First-principles data

BiNS$_2$F$_6$ (Cmmm)
functional: HSE06+D3
calculated band-gap energy: 3.06 eV

Sc$_3$Ru$_2$Ga (P4/mmm), +2% biaxial strain in the (001) plane
functional: GGA-PBEsol
calculated band-gap energy: 0.00 eV

RuCo2NiAl4 (P4/mmm), +1.2% biaxial strain in the (100) plane
functional: HSE03
calculated band-gap energy: 0.00 eV

ordered FeAl$_{1.5}$Ga$_{0.5}$ (C2)
functional: B1WC
calculated band-gap energy: 0.95 eV

Nb$_3$Si$_5$C$_8$ (P3m1), at 8 GPa
functional: HSE06
calculated band-gap energy: 0.00 eV

NbIr (P4/mmm), -1% uniaxial strain along [001]
functional: r²SCAN
calculated band-gap energy: 0.00 eV
experiment: unstrained NbIr (phase not stated): band gap = 0 eV (a metal, no gap)

CuSnZn$_2$O$_4$ (Imm2)
functional: LDA
calculated band-gap energy: 0.00 eV

CaIrGaSn (Cmc2$_1$), at 0.5 GPa
functional: r2SCAN+SOC
calculated band-gap energy: 0.00 eV

Hf4SnS5Se5 (P3m1)
functional: r2SCAN+rVV10+SOC
calculated band-gap energy: 0.34 eV

Mg$_2$Cd$_2$S$_3$Te (R3m)
functional: vdW-DF-C09
calculated band-gap energy: 0.56 eV

C$_8$H$_{12}$O$_4$ (P$\bar{1}$), at 4 GPa
functional: LDA
calculated band-gap energy: 2.96 eV

BaSrLi$_2$Sb$_2$ (P$\bar{3}$m1)
functional: GW (G0W0 from r2SCAN)
calculated band-gap energy: 1.56 eV